{"formula": "Ti2CuAl", "sg": "P4/mmm", "xc": "PET-OMat-S (machine-learned potential)", "volume [Å³ per atom]": 15}
{"formula": "NiCu2Zn", "sg": "P4/mmm", "xc": "GGA-PBEsol", "elastic constant C13 [GPa]": 138.7, "elastic constant C33 [GPa]": 229.1, "elastic constant C44 [GPa]": 104.6, "Poisson's ratio (Hill average)": 0.312, "longitudinal speed of sound in a polycrystal [km/s]": 5.396, "transverse speed of sound in a polycrystal [km/s]": 2.822}
{"formula": "AgSn3", "sg": "P-3m1", "xc": "r²SCAN", "lowest optical phonon at the zone centre (negative if imaginary) [cm⁻¹]": -31.22}
{"formula": "rock-salt SrTe", "case": "(111)-plane biaxial strain: +3.6%", "xc": "LDA", "energy relative to the unstrained cell [meV/atom]": 14.81, "mean in-plane stress, positive in tension [GPa]": 1.984}
{"formula": "calcite CaCO3", "sg": "R-3c", "case": "+1.5% uniaxial strain parallel to [0001]", "xc": "GGA-PBEsol", "hole mass (harmonic mean over directions) [m_e]": 2.453, "energy relative to the unstrained cell [meV/atom]": 0.318, "uniaxial stress, positive in tension [GPa]": 0.815}
{"formula": "ZrNbC", "sg": "R3m", "xc": "PET-MAD-S 1.6 (machine-learned potential)", "lowest optical phonon at the zone centre (negative if imaginary) [cm⁻¹]": 150.0}
{"formula": "VTiC", "sg": "R3m", "xc": "GGA-PBEsol", "density of states within about 0.2 eV of the Fermi level [states/eV per atom]": 0.850, "mean Fermi velocity [10⁵ m/s]": 2.772, "shear modulus (Hill average) [GPa]": 46.60, "Young's modulus (Hill average) [GPa]": 128.9, "elastic constant C11 [GPa]": 333.8, "elastic constant C12 [GPa]": 120.5}
{"formula": "wurtzite CdSe", "case": "P = 1.5 GPa", "xc": "PET-MAD-S 1.6+D3(BJ) (machine-learned potential)", "mean lattice thermal conductivity at 300 K [W/(m K)]": 5.054, "lattice thermal conductivity across the c axis at 300 K [W/(m K)]": 4.827, "lattice thermal conductivity along the c axis at 300 K [W/(m K)]": 5.508, "mean lattice thermal conductivity at 300 K with a single isotope of each element [W/(m K)]": 5.178, "experimental value": "CdSe (hexagonal, P63mc) at ambient pressure: thermal conductivity = 0.09 W/(cm K); CdSe (hexagonal, point group 6mm, P63mc) at ambient pressure: thermal conductivity = 6.2 W/(m K) (single crystal, in the basal plane, 293 K), thermal conductivity = 6.9 W/(m K) (single crystal, along c, 293 K)"}